{"compound": "LiNbO3", "space_group": "C2/m", "system": "+0.5% uniaxial deformation along [010]", "method": "LDA", "hole mass (harmonic mean over directions) [m_e]": 1.454}
{"compound": "rock-salt AlAs", "space_group": "Fm-3m", "method": "PW91", "bulk modulus [GPa]": 82, "experiment": "AlAs (F-43m): bulk modulus = 77.2 GPa"}